Computed values

At the rev-vdW-DF2 level, the transition state for diffusion of O into the Si-terminated C49-TiSi2(021) surface (axes a < c < b, the most weakly bound atom of an adsorbed layer of 9.8 O atoms/nm² (8 per cell), with the others left on the surface, between its most stable site on the surface and that up to 2.37 Å deep) (remark: the real surface would probably be partly covered by its own adatoms; the layer reconstructs the surface, and other reconstructions may be lower; the highest saddle may be that of a move along the surface) shows a magnitude of the largest host-atom displacement from all O in the simulation cell of 0.96 Å and an O-induced host strain energy (supercell total for all O atoms) of 3.48 eV.
At the rev-vdW-DF2 level, the N penetration TS at NiAl(100) (Al-terminated) (N overlayer of 10.6 nm⁻² (7/cell), least-bound adatom between its lowest-energy sites at depth ≤ 2.15 Å and at 2.15–4.3 Å, the rest remaining on the surface) shows a magnitude of the largest host-atom displacement from all N in the simulation cell of 1.02 Å and a N-induced host strain energy (supercell total for all N atoms) of 1.99 eV.
According to rev-vdW-DF2, Co/Si-terminated CoSi(100) with N in a subsurface interstitial position (N coverage 5.1 atoms/nm² (4 per cell), most weakly bound atom at its most stable subsurface site within 2.15 Å of the surface, the rest staying adsorbed) (remark: magnetic, but relaxed without spin) has a magnitude of the largest host-atom displacement from all N in the simulation cell of 0.94 Å and a N-induced host strain energy (supercell total for all N atoms) of 2.65 eV.
According to rev-vdW-DF2, the saddle-point configuration for an inward H hop at the W(100) surface (1.2 H/nm², most stable surface site ↔ most stable subsurface site within the top 2.15 Å) has a Δr_max (host atoms) of 0.60 Å and a host-lattice strain energy of 0.32 eV.
According to rev-vdW-DF2, subsurface interstitial B under the Si-terminated hexagonal MoSi₂(101̄1) surface (1.4 × 10¹⁴ B atoms/cm², most stable position in the 2.15–4.3 Å depth range) has a Δr_max (host atoms) of 0.40 Å and a host-lattice strain energy of 1.90 eV.
According to rev-vdW-DF2, interstitial boron beneath the stepped Ru(101̄5) surface (B: 1.0 at./nm², strongest-binding site ≤ 2.15 Å deep) has a Δr_max (host atoms) of 1.05 Å and a host-lattice strain energy of 1.67 eV.
At the rev-vdW-DF2 level, subsurface O interstitial at the Si-terminated Mo₃Si(110) surface (O coverage 10.3 atoms/nm² (7 per cell), most weakly bound atom at its most stable subsurface site within 2.15 Å of the surface, the rest staying adsorbed) (remark: metastable, as a structure with another adatom moved lies over 1 eV lower) shows a magnitude of the largest host-atom displacement from all O in the simulation cell of 0.72 Å and an O-induced host strain energy (supercell total for all O atoms) of 3.31 eV.
At the rev-vdW-DF2 level, the H penetration TS at PtSi(011) (Si-terminated) (axes b < a < c, the most weakly bound atom of an adsorbed layer of 10.1 H atoms/nm² (8 per cell), with the others left on the surface, between its most stable site up to 2.37 Å deep and that 2.37 to 4.73 Å deep) shows a magnitude of the largest host-atom displacement from all H in the simulation cell of 0.35 Å and a H-induced host strain energy (supercell total for all H atoms) of 0.92 eV.